{"formula": "CH2NH* → CH2* + NH* on Si-terminated tetragonal MoSi2(112)", "xc": "rev-vdW-DF2", "remark": "this method missed its lab check; the surface itself rearranges", "forward activation barrier from the adsorbed reactant [eV]": 1.37, "transition-state energy relative to the gas-phase reactant [eV]": -0.39}
{"formula": "CHOH(a) → HCO(a) + H(a) on the Ru(0001) facet", "xc": "RPBE//rev-vdW-DF2", "forward activation barrier from the adsorbed reactant [eV]": 0.77}
{"formula": "CH2CHCHC* dissociation into CHCHCHC* and H* on the Si-terminated C49-TiSi2(021) surface (a < c < b)", "xc": "rev-vdW-DF2", "remark": "this method missed its lab check", "forward activation barrier from the adsorbed reactant [eV]": 0.88}
{"formula": "reaction MoCp(NH)* → Mo(NH)* + (Cp)* on Mo/N-terminated β-Mo2N(001)", "xc": "r2SCAN+rVV10//rev-vdW-DF2", "remark": "the same calculation in rev-vdW-DF2 missed its lab check; the saddle has no imaginary mode on a rigid slab; close to its periodic image, so may depend on the cell's size; a much lower path may exist; DFT didn't follow the whole path", "forward activation barrier from the adsorbed reactant [eV]": 1.92}
{"formula": "CH3CO(ads) → CH3(ads) + CO(ads) on Rh(111)", "xc": "optB88-vdW//rev-vdW-DF2", "remark": "the same calculation in rev-vdW-DF2 missed its lab check", "forward activation barrier from the adsorbed reactant [eV]": 1.17}
{"formula": "the reaction CH3C(CH2)OH* → CH3C(CH)OH* + H* on Al-terminated RuAl(100)", "xc": "rev-vdW-DF2", "remark": "this method missed its lab check", "forward activation barrier from the adsorbed reactant [eV]": 1.57, "transition-state energy relative to the gas-phase reactant [eV]": 0.22}
{"formula": "surface reaction EtCpH(ads) → EtCp(ads) + H(ads) on Ir(211)", "case": "EtCpH: 1-ethylcyclopentadiene", "xc": "optB88-vdW//rev-vdW-DF2", "remark": "the same calculation in rev-vdW-DF2 missed its lab check", "forward activation barrier from the adsorbed reactant [eV]": 0.78, "transition-state energy relative to the gas-phase reactant [eV]": -2.62}
{"formula": "the reaction SiF3* → SiF2* + F* on Mo(110)", "xc": "r2SCAN+rVV10//rev-vdW-DF2", "remark": "the same calculation in rev-vdW-DF2 missed its lab check", "forward activation barrier from the adsorbed reactant [eV]": 0.63}
{"formula": "AlH3Cl(ads) → AlH3(ads) + Cl(ads) on CoAl(110) with mixed Al/Co termination", "xc": "optB88-vdW//rev-vdW-DF2", "remark": "the same calculation in rev-vdW-DF2 missed its lab check", "forward activation barrier from the adsorbed reactant [eV]": 0.14}
{"formula": "Al(CH3CH(CH2)CH3)3Cl* → Al(CH3CH(CH2)CH3)2Cl* + CH3CH(CH2)CH3* on the Al/Sc-terminated Al3Sc(111) surface", "xc": "optB88-vdW//rev-vdW-DF2", "remark": "the same calculation in rev-vdW-DF2 missed its lab check", "forward activation barrier from the adsorbed reactant [eV]": 0.85}
{"formula": "C2* → 2 C* on the Hf/N-terminated HfN(100) surface", "xc": "optB88-vdW//rev-vdW-DF2", "remark": "the same calculation in rev-vdW-DF2 missed its lab check; the program warned about an electronic state", "forward activation barrier from the adsorbed reactant [eV]": 3.03}
{"formula": "the reaction cyclo[C(CH2CH3)(SiCl)CHCHCHCH]* → (EtCp)* + SiCl* on Ni/Si-terminated NiSi(111)", "xc": "r2SCAN+rVV10//rev-vdW-DF2", "remark": "the same calculation in rev-vdW-DF2 missed its lab check; the surface itself rearranges", "forward activation barrier from the adsorbed reactant [eV]": 0.68}
{"formula": "the reaction CH3CH2C* → CH3CHC* + H* on Si-terminated Mo3Si(110)", "xc": "optB88-vdW//rev-vdW-DF2", "remark": "the same calculation in rev-vdW-DF2 missed its lab check", "forward activation barrier from the adsorbed reactant [eV]": 0.53}
{"formula": "the reaction HCl* → Cl* + H* on Si-terminated PtSi(011) (axes b < a < c)", "xc": "rev-vdW-DF2", "remark": "this method missed its lab check", "forward activation barrier from the adsorbed reactant [eV]": 0.14, "transition-state energy relative to the gas-phase reactant [eV]": -0.11}
{"formula": "surface reaction SiF3N(CH3)2(a) → N(CH3)2(a) + SiF3(a) over Si-terminated IrSi(011) (axes b < a < c)", "xc": "RPBE//rev-vdW-DF2", "remark": "the reactant is unbound in this method, so this means little", "forward activation barrier from the adsorbed reactant [eV]": 0.40}
{"formula": "Ni(CH3C(O)CHC(CH2)O)(acac)(ads) → Ni(acac)(ads) + CH3C(O)CHC(CH2)O(ads) on Ni(111)", "case": "acac: acetylacetonate", "xc": "RPBE//rev-vdW-DF2", "forward activation barrier from the adsorbed reactant [eV]": 0.63}
{"formula": "reaction Co(tmeda)Cl* → CoCl* + tmeda* on Si-terminated CoSi2(111)", "case": "tmeda: tetramethylethylenediamine", "xc": "rev-vdW-DF2", "remark": "this method missed its lab check; only an estimate, as no saddle converged", "forward activation barrier from the adsorbed reactant [eV]": 0.24}
{"formula": "splitting of chemisorbed C2H2 into adsorbed CHC and a hydrogen adatom on Al-terminated Al3Ti(110)", "xc": "r2SCAN+rVV10//rev-vdW-DF2", "remark": "the same calculation in rev-vdW-DF2 missed its lab check", "forward activation barrier from the adsorbed reactant [eV]": 1.06, "transition-state energy relative to the gas-phase reactant [eV]": -1.35}
{"formula": "surface step CH3CHNCH3(ads) → CH3CNCH3(ads) + H(ads) on CsCl-structured RuSi(110) with mixed Ru/Si termination", "xc": "RPBE//rev-vdW-DF2", "forward activation barrier from the adsorbed reactant [eV]": 0.67, "transition-state energy relative to the gas-phase reactant [eV]": 0.48}
{"formula": "decomposition IrCl* ⟶ Ir* + Cl* over Al/Ir-terminated IrAl(110)", "xc": "r2SCAN+rVV10//rev-vdW-DF2", "remark": "the same calculation in rev-vdW-DF2 missed its lab check", "forward activation barrier from the adsorbed reactant [eV]": 0.66}
{"formula": "the reaction Cu(Cp)* → Cu(cyclo[CCHCHCHCH])* + H* on Al-terminated θ-CuAl2(001)", "xc": "RPBE//rev-vdW-DF2", "forward activation barrier from the adsorbed reactant [eV]": 1.84}
{"formula": "Al(CH3)Cl2* dissociation to Al(CH3)Cl* + Cl* on the (110) face of the γ phase of TiAl, Al-terminated", "xc": "RPBE//rev-vdW-DF2", "forward activation barrier from the adsorbed reactant [eV]": 0.24, "transition-state energy relative to the gas-phase reactant [eV]": -0.72}